Computed values

Calculations on Pd4S (P-42_1c) with hybrid DFT (HSE06) yield a density of states within about 0.4 eV of the Fermi level of 0.374 states/eV per atom.

Calculations on MgNi5Te6 (P-31m) with DFT-PBEsol yield a formation energy of -0.22 eV/atom.